Simulation summary

Crystal	Theory	P-F bond length in the transition state (breaking bond) [Å]	Rigid-slab imaginary frequency at the first-order saddle point, given as a positive number [1/cm]	Transition-state net Bader charge of the adsorbate [e]	ΔE_ZPE‡ for the forward reaction [eV]
elementary step POF3* + * → PF2O* + F* on Rh(211)	rev-vdW-DF2	1.93	116	-0.94	-0.04